At the r2SCAN level, Pt8Fe (I4/mmm) shows an a of 8.324 angstrom, a cell parameter along the c axis of 3.901 angstrom, a volumetric mass density of 19.86 g/cm3, an average nearest-neighbor distance ⟨dNN⟩ of 2.721 angstrom and a minimum atomic pair distance r_min of 2.702 angstrom. According to r2SCAN, the MoV2B4 (100) surface (Immm) (4.5 Å film) has a workfunction of 4.70 eV. At the PBEsol level, Al6Au3Sr2 (P-62m) shows a formation energy of -0.52 eV atom⁻¹. According to r2SCAN, Hf substituting for Zr (site 2 of 2) in Zr4TiN5 (R-3m) (8.33% Hf) has an a of 3.199 angstrom, a cell parameter along the c axis of 39.07 angstrom, an average nearest-neighbor distance at the 6-coordinate dopant site of 2.232 angstrom and a relative variation of the volume per atom of -0.299 %. At the r2SCAN level, a neutral Al-on-Ti antisite (next to 1 Ag, 5 Al, 6 Cu and 4 Ti) in Ti4AgCu3Al4 (Amm2) (36-atom cell) shows a mean radial shift ⟨Δr⟩ of the defect's first neighbours (negative if inward) of 0.012 angstrom and a largest host-atom relaxation distance of 0.110 angstrom. At the AM05 level, CoFe7 (Fm-3m) (remark: doubtful: it includes the strain energy of another functional's geometry) shows an alloy formation energy referenced to the Fm-3m phases of iron and cobalt of 17.07 meV per atom. According to r2SCAN+rVV10, the OsCeSi3 (100) surface (I4mm) (6.2 Å film) has a density of states within about 0.2 eV of the Fermi energy of 1.137 states/eV per atom. At the PBEsol level, Pd2SrAs3P (Imm2) shows a polycrystalline transverse sound velocity of 1.736 km/s and a Debye temperature ΘD from the average sound velocity of 209.6 K. At the MACE-MPA-0 (machine-learned potential) level, substitutional Tl on the K site (TlK) in AlKRbF5 (Pmmm) (1 in 4) shows a ΔE_sub of 2.19 eV. At the HISS level, the Al5Ti4 (110) surface (I4/mmm) (12.2 Å film) (remark: doubtful: it includes the strain energy of another functional's geometry) shows a surface energy γ of 2.03 J/m2. According to LDA, a neutral S vacancy (site 2 of 3) in Pb5CdS6 (P-3m1) (36-atom cell) has a calculated max. energy gap near EF of 0.399 eV and a calculated E_LUMO − E_HOMO of 0.399 eV. At the r2SCAN level, a neutral missing Y atom (VY) (site 2 of 2) in HfY2CaP4 (P2/m) (32-atom cell) shows a density of states within about 0.4 eV of the Fermi energy of 0.342 states/eV per atom. According to PBEsol, Sc3Lu5C6 (P1) has a speed of sound (longitudinal, polycrystalline) of 4.526 km/s, a polycrystalline transverse sound velocity of 2.488 km/s and a Debye temperature ΘD from the average sound velocity of 339.5 K. At the HSE06 level, AlHgAg2Sc4 (C2/m) shows a calculated band gap of 0.00 eV. At the r2SCAN level, substitutional Sc on the Hf site (ScHf) in a sheet of ordered Hf0.5Zr0.5STe (1 in 6) shows an a of 3.791 angstrom, a unit-cell edge length b of 6.641 angstrom, a thickness d from the bottommost to the topmost atom of 3.785 angstrom, an average nearest-neighbor distance at the 2-coordinate dopant site of 2.581 angstrom and a change in the in-plane area per atom of -0.257 %. At the SevenNet-l3i5 (machine-learned potential) level, Cd2K2STe2 (C2/m) shows a V/N of 35.1 Å3/atom. According to r2SCAN, La2Cr2C3 (C2/m) has an a of 10.34 angstrom, a unit-cell edge length b of 3.587 angstrom and a cell parameter along the c axis of 5.914 angstrom. According to r2SCAN-L, palladium(II) hexafluoropalladate(IV) (PdF3) (P321) has a density of states within about 0.4 eV of the Fermi energy of 0.396 states/eV per atom. According to PBEsol, a neutral Al-on-P antisite (site 4 of 6) in AlB2P3 (P3m1) (36-atom cell, from the pure elements) has a formation enthalpy of 1.77 eV. According to r2SCAN+SOC, the (100) surface of V5GaAl2 (I4/mmm) (5.5 Å film) (remark: doubtful: it includes the strain energy of another functional's geometry) has a surface energy γ of 2.16 J/m2. At the PBEsol level, Ce substituting for Ba in scheelite-type BaWO4 (I41/a) (1 in 4) shows a calculated max. energy gap near EF of 3.966 eV and a calculated E_LUMO − E_HOMO of 0.000 eV. At the r2SCAN level, substitutional Cl on the O site (ClO) in Pb2K2O3 (I213) (1 in 12) shows a ΔE_sub of 1.27 eV. At the TM level, InAl4GaP3Sb3 (Pm) (remark: doubtful: the cell isn't fully relaxed) shows an electron band mass of 0.41 m₀. At the HSE06 level, the (100) surface plane of sodium aluminum iodide (NaAlI4) (I-4) (10.7 Å film) shows an average nearest-neighbor distance ⟨dNN⟩ of 2.636 angstrom, an extent of the slab's atomic coordinates along the surface normal of 9.892 angstrom and a minimum atomic pair distance r_min of 2.520 angstrom. According to PBEsol, the SnCdPb3S5 (11-20) surface (R3m) (8.2 Å film) has an IP of 4.68 eV. According to PBEsol, substitutional N on the O site (NO) (6-fold site) in orthorhombic CoLa2O4 (1 in 16) has a ΔE_sub of 2.75 eV. At the SevenNet-0 (machine-learned potential) level, a neutral missing Zn atom (VZn) (site 3 of 3) in ordered Mg0.125Cd0.125Zn0.75S (P-42m) (32-atom cell, from the pure elements) shows a formation enthalpy of 3.34 eV. At the r2SCAN+SOC level, Y2PdGa (P4/mmm) shows a calculated band gap of 0.00 eV. According to r2SCAN, the (110) surface of Ru2Co3 (Immm) (8.4 Å film) has a density of states within about 0.2 eV of the Fermi energy of 0.758 states/eV per atom, a DOS spin polarization near EF of -26.02 % and a maximum spin magnetic moment on a single atom of 2.028 μ_B. At the LAK level, Cd3AlPd12 (Im-3m) (remark: doubtful: it includes the strain energy of another functional's geometry) shows an enthalpy of mixing ΔH_mix from the Pm-3m end members Pd3Cd and Pd3Al of 9.203 meV per atom. At the SOGGA level, Au4Ca5Ge (P4/mmm) shows a calculated band gap of 0.00 eV. According to v2-sregTM, ordered ScTa0.5Nb0.5Ge (P-4m2) has a density of states within about 0.2 eV of the Fermi energy of 0.955 states/eV per atom.